First-principles data

BiNaS2, film with its surfaces parallel to the (11-20) planes, t_film ≈ 8 Å, surface ∥ parent {110}_cubic, outermost Bi → Ti; PBE; theoretical band gap 0.00 eV
Al2Se4Zn (I-4), neutral antisite Zn on the Al sublattice (site 2 of 2), 35-atom supercell, referenced to the pure elements; PBE; formation energy 1.77 eV
AuCuIn8 (C222), (010) slab, film 12.2 angstroms in thickness; PBE; average nearest-neighbor distance 2.791 Å; film thickness (nucleus to nucleus) 9.135 Å; min. internuclear distance 2.762 Å
AsO6PbSb (P312); PBE; static dielectric constant κ 18.7